DFT results

CoFe<sub>2</sub>Ni<sub>3</sub>Pt<sub>6</sub> in C2/m
functional: PBEsol
energy of mixing from FePt2Ni and CoPt2Ni in the P4/mmm structure: 4.754 meV/atom
Poisson's ratio (Hill average): 0.307
longitudinal speed of sound in a polycrystal: 4.927 km/s
transverse speed of sound in a polycrystal: 2.599 km/s
elastic Debye temperature: 366.9 K